formula  functional  minimum Os distance at the step's foot [Å]  Bader net atomic charge at the bottom of the step [e]  absolute Hirshfeld spin moment at the foot of the step [μ_B]
isolated Ag adatom at the A-type step (square microfacet) of Os(0001)  r²SCAN+rVV10  2.78  0.06  0.00